Simulation summary

bare (110) face of molybdenum, reaction Mo(CO)6 → Mo(CO)5* + CO* at a full inhibitor layer of isopropanol (bound by iPrOH → C3H7O* + ½ H2; 3.9 per nm²), less one molecule per cell,, 1.54 nm² cell by optB88-vdW//r²SCAN+rVV10 (remark: not checked against measurements; the inhibitors move aside, over an unknown barrier) → ΔE, separated reactants → adsorbed products -4.17 eV
α-quartz silica in No. 154, substitutional Hg impurity at the Si site (Hg(Si)), net spin 1 μB at charge -1 and 0 μB at charge -2, in a metastable form at charge -1 by DD-r²SCAN (remark: such values missed their lab check) → spectral width of the emission at T = 0 K (e⁻ capture, initial q = -1) 0.56 eV, 0 K emission peak width (FWHM) for capture of a VBM hole by the -2 charge state 0.52 eV
P-4m2 Si3Ge doped with 1.5×10²¹ cm⁻³ Ga (12.5% of the Ge sites), ordered alloy, periodic array of neutral dopants, at the undoped r2SCAN lattice, site symmetry -42m by r2SCAN (remark: not checked against measurements) → mean radius R_1 of the first coordination shell of Ga 2.386 Å, displacement Δr of Ga relative to the host lattice site 0.00 Å, mean radius R_1 of the replaced atom's first coordination shell in the dopant-free host 2.396 Å
the aqueous equilibrium [MoOF5(OH)]²⁻ + HF ⇌ [MoOF6]²⁻ + H2O by ωB97M-V/SMD//B3LYP-D4 with 12 explicit outer waters plus a DLPNO-CCSD(T) correction found without them (remark: not checked against measurements, and ωB97M-V/SMD's mean absolute error on binding constants is 1.8 log units) → log10 equilibrium constant (25 °C) 5.1
(Li, Sc)-codoped w-ZnO with Li on 16.7% and Sc on 16.7% of cation sites, stress-free, one quasi-random Zn32Li8Sc8O48 cell by LDA (remark: not checked against measurements) → piezoelectrically stiffened longitudinal sound velocity along the c axis 5.98 km/s
isolated neutral Ru–Cd atom pair, lowest electronic state found, head-on collision, by centre-of-mass energy by scalar-relativistic LDA (remark: not checked against measurements) → minimum internuclear distance at a collision energy of 1 eV 2.025 Å, minimum internuclear distance at a collision energy of 3 eV 1.903 Å, minimum internuclear distance at a collision energy of 10 eV 1.699 Å, minimum internuclear distance at a collision energy of 30 eV 1.458 Å, minimum internuclear distance at a collision energy of 100 eV 1.181 Å, minimum internuclear distance at a collision energy of 300 eV 0.931 Å
non-crystalline SiCN hydrogenated to 21 at.% H (cell formula Si46N32C26H28), one N2 molecule, at one cell's lowest site, centred 2.57 Å from the nearest atom of the undisturbed glass, closest contact N to H 2.60 Å, at rest by r²SCAN+rVV10 (remark: the glass is a bond-switching model; for the intact gas, which may also react with the glass) → harmonic wavenumber ν̃ of the highest-frequency guest mode in a rigid glass matrix 2480 cm^-1, 2nd highest harmonic frequency from the guest-only partial Hessian 100 cm^-1, ω_harm of the guest (3rd highest mode, fixed host) 80 cm^-1, rigid-host harmonic frequency ω of guest mode 4 (in descending order of frequency) 70 cm^-1, rigid-host harmonic frequency ω of guest mode 5 (in descending order of frequency) 60 cm^-1, rigid-host harmonic frequency ω of guest mode 6 (in descending order of frequency) 40 cm^-1
O vacancy with added H near the amorphous SiO2/amorphous InGaZnO4 interface (model 2), 1.2 Å into the amorphous InGaZnO4 from interface 1 by HSE06 (remark: one site in one model; the defect moves or rebonds away from this site; a nearby site is lower; a lower structure may be missing; the passivant doesn't stay bonded at the defect; an unsure charge correction; its depth differs with its charge; not checked against measurements) → passivation reaction energy referenced to H2 molecules, with the Fermi level at mid-gap of amorphous InGaZnO4 (negative = exothermic) -2.50 eV
Si0.5Ge0.5(100)-(2×1), with one H on each dimer atom, then modified (added HCl: 2.4 per nm²), recoil ejection of SiCl3 from the surface, kick along the outward normal to the group SiCl3 as a whole, which has 1 Si-Ge bond to the surface and whose Si lies 1.08 Å below the highest atom, 1.22 nm² cell at 0 K by HSE06 on r²SCAN geometries (remark: not checked against measurements) → frozen-fragment dissociation energy for loss of neutral SiCl3 2.69 eV
decomposition SiFCH₃* → SiCH₃* + F* over Si-terminated PtSi(011), indexed with b < a < c by r²SCAN+rVV10//rev-vdW-DF2 (remark: not checked against measurements) → ΔE_rxn (species adsorbed separately) -0.49 eV
a-InGaO (In:Ga = 1:1), metal atom (of those within 4 Å) whose 1s level changes most at interstitial H (charge +1) by HSE06 ΔSCF on r²SCAN geometries (remark: not checked against measurements; a learned potential made the glass; without the cell's charged background, about 0.2 eV higher per unit of positive charge; some sites include a lasting rearrangement of the glass) → avg. ΔBE(Ga 2p) (6 Ga sites, vs. mean Ga BE of the defect-free film) 0.26 eV, lowest Ga 2p chemical shift from the mean gallium binding energy in the defect-free film (6 sites where the atom is gallium) -0.19 eV, maximum ΔE_B(Ga 2p) over 6 Ga-occupied sites, referenced to the mean for Ga in the defect-free film 0.61 eV, avg. ΔBE(In 3d) (10 In sites, vs. mean In BE of the defect-free film) 0.41 eV, lowest In 3d chemical shift from the mean indium binding energy in the defect-free film (10 sites where the atom is indium) 0.00 eV, maximum ΔE_B(In 3d) over 10 In-occupied sites, referenced to the mean for In in the defect-free film 0.78 eV
Al substituting for Sc at the coincidence interface of Al3Sc(111) with O-terminated α-quartz SiO2(0001), substituting on the most open Sc site, one antisite atom per 0.87 nm², matched at 3:4 surface cells, rotated by 30°, SiO2 strained by 1.7% and 1.7% by r2SCAN (remark: not checked against measurements; an idealized interface, with no sites tried inside the SiO2; the partner has distorted; a lower structure may exist) → energy of the segregated solute minus that of the solute on a substitutional site in bulk Al3Sc -0.47 eV
AlMe2Cl adsorbed on bare β-Mo2N(001), coverage 0.69 per nm², intact by rev-vdW-DF2 (remark: the same calculation in r2SCAN+rVV10 missed its lab check; the surface is metastable, as it has a lower form) → E_ads (vs. ½ [AlMe2Cl]2) -1.77 eV
amorphous In-Ga-Zn-O (In:Ga:Zn = 2:1:2), Zn atom (neighbours O at 1.93, 1.97 and 2.01 Å; H at 1.62 Å; nearest metal Zn at 3.00 Å; 1.62 Å from the defect) at interstitial H (charge -1; as H on metal; nearest metals Zn at 1.6 Å, In at 2.1 Å, Zn at 2.5 Å, Ga at 2.5 Å and Zn at 3.2 Å) by LAK ΔSCF on r²SCAN geometries (remark: not checked against measurements; a learned potential made the glass; usually not the lowest form at this charge; includes a lasting rearrangement of the glass; without the cell's charged background, about 0.2 eV higher per unit of positive charge) → ΔE_B(Zn 2p) with respect to the pristine-film Zn average -0.37 eV
MoO adsorbate on the Si termination of hexagonal MoSi2(10-11) by RPBE//rev-vdW-DF2 (remark: the same calculation in rev-vdW-DF2 missed its lab check) → formation energy, ΔE_form, using solid Mo, H2O gas and H2 gas as references -0.01 eV
ionizing collision of an electron with a free BF2(NH3) molecule producing BF(NH3) + F⁺ + 2e by CCSD(T)//ωB97X-D3(BJ) (remark: not checked against measurements; a ligand is only loosely held, with no true bond) → thermodynamic threshold energy at 0 K 22.75 eV